We ran PBEsol on the (11-20) surface of Na2Li2SrP2 in R-3m (6.6 Å film) and found that its CBM depth below vacuum is 2.85 eV. We ran r2SCAN on Ta2NiAl3 in No. 166 and found that its volume is 14.6 Å^3/atom. We ran HSE06 on neutral antisite Hg on the Cd sublattice (site 2 of 5) in MgCd5HgTe7 in No. 1 (28-atom simulation cell) and found that its theoretical largest gap near E_F is 1.315 eV and its theoretical ε(lowest unoccupied) − ε(highest occupied) is 1.315 eV. When La3AuGa2 in No. 123 is calculated with r2SCAN, the density of electronic states g(E) within roughly 0.2 eV on either side of the Fermi level is 0.809 states/eV per atom. We ran r2SCAN on Sc7P3 in No. 186 and found that its lattice parameter a is 8.968 Å and its length of lattice vector c is 5.684 Å. When the (100) surface of WCrB in Immm (9.1 Å film) is calculated with HISS, the theoretical band gap E_g is 0.00 eV. We ran HSE12s on the (10-10) surface of PtPd2Au in R-3m (8.0 Å film) and found that its E_vac − E_F is 5.26 eV. When VCoPtPd in I-4m2 is calculated with SevenNet-l3i5 (machine-learned potential) (remark: without LO-TO splitting), the highest phonon wavenumber at q = 0 (without LO–TO splitting) is 219 cm-1. When Sb replacing Se (site 4 of 8) in Cd7HgSe8 in No. 156 (1 in every 24 substituted) is calculated with HSE06, the theoretical largest gap near E_F is 0.605 eV and the theoretical ε(lowest unoccupied) − ε(highest occupied) is 0.000 eV. We ran r2SCAN+D3(BJ) on N substituting for S in Nb3S in C2 (1 in 8) and found that its density of electronic states g(E) within roughly 0.4 eV on either side of the Fermi level is 0.580 states/eV per atom. We ran r2SCAN on In substituting for Si in thortveitite (Sc2Si2O7) in C2/m (1 in 8) and found that its net spin magnetization integrated over the cell is 1 μ_B and its largest single-site spin moment (m_max) is 0.182 μ_B. We ran HSE06 on a (001)-oriented surface of MgY2F8 in No. 12 (12.9 Å thick layer) and found that its CBM depth below vacuum is 1.01 eV. We ran optB88-vdW on Se replacing C in MAX-phase Ti2GaC (1 in every 8 substituted) (remark: doubtful: it includes the strain energy of another functional's geometry) and found that its energy of substitution is 2.17 eV. When Pb replacing vanadium in vanadium disilicide in No. 153 (1 in every 9 substituted) is calculated with PBEsol, the density of electronic states g(E) within roughly 0.4 eV on either side of the Fermi level is 0.444 states/eV per atom. When S replacing N in perovskite LaZrNO2 (1 in every 8 substituted) is calculated with LDA (remark: doubtful: it includes the strain energy of another functional's geometry), the energy of substitution is 0.92 eV. We ran BEEF-vdW on a neutral vacant Si site (site 4 of 6) in Si11C in No. 115 (silicon-rich, 48 atoms/cell) (remark: doubtful: it includes the strain energy of another functional's geometry) and found that its formation energy is 3.03 eV. When Y2PTe in No. 166 is calculated with r2SCAN, the volume is 26.0 Å^3/atom. When MgLa3Y2 in No. 123 is calculated with MACE-MPA-0 (machine-learned potential) (remark: without LO-TO splitting), the highest phonon wavenumber at q = 0 (without LO–TO splitting) is 185 cm-1. We ran LDA on I replacing Te in W4SSe6Te in No. 156 (1 in every 4 substituted) (remark: doubtful: it includes the strain energy of another functional's geometry) and found that its energy of substitution is 0.76 eV. We ran r2SCAN on MgHgPbGeAs4 in No. 5 and found that its volume is 27.3 Å^3/atom. We ran LDA on MoPd6Zn in No. 123 and found that its density of electronic states g(E) within roughly 0.4 eV on either side of the Fermi level is 0.659 states/eV per atom. We ran r2SCAN+SOC on the (100) surface of AgAl in P4/mmm (12.8 Å film) and found that its density of electronic states g(E) within roughly 0.2 eV on either side of the Fermi level is 0.305 states/eV per atom. We ran PBEsol on a thin (001)-oriented layer of SrCo4Ge6 (around 8 Å in thickness, indices relative to the ordered structure's axes, outermost Ge exchanged for Pb) and found that its E_vac − E_F is 4.28 eV. We ran HSE06 on a (11-20)-oriented surface of SrMg5P4 in No. 164 (4.2 Å thick layer) and found that its valence band maximum below the vacuum level is 4.76 eV. When a (11-20)-oriented surface of Ag5Al3 in No. 160 (4.4 Å thick layer) is calculated with r2SCAN (remark: doubtful: the cells may differ in a second way, such as a distortion that only some of them made, so their differences needn't come from the stated change), the surface energy is 1.08 J/m². We ran WC on a (100)-oriented surface of Rh2InSn in No. 139 (6.5 Å thick layer) and found that its E_vac − E_F is 4.39 eV. When a (100)-oriented surface of Fr2MgF4 in No. 139 (10.5 Å thick layer) is calculated with PBEsol, the CBM depth below vacuum is 1.45 eV. When a (010)-oriented surface of KCaBrI2 in No. 11 (6.9 Å thick layer) is calculated with HSE03, the valence band maximum below the vacuum level is 6.56 eV. We ran HSE06 on AgSn5Sb4 in I4/mmm and found that its density of electronic states g(E) within roughly 0.2 eV on either side of the Fermi level is 0.462 states/eV per atom. We ran rev-vdW-DF2 on a (10-10)-oriented surface of TaMoSi in No. 189 (17.9 Å thick layer) and found that its theoretical band gap E_g is 0.00 eV. We ran r2SCAN+rVV10 on Mg substituting for Ti in TiCu2 in P6/mmm (1 in 9) and found that its density of electronic states g(E) within roughly 0.4 eV on either side of the Fermi level is 0.623 states/eV per atom. When N replacing C (site 4 of 8) in Nb3Si5C8 in No. 156 (N doping level: 12.5%) is calculated with HSE06, the density of electronic states g(E) within roughly 0.4 eV on either side of the Fermi level is 0.309 states/eV per atom.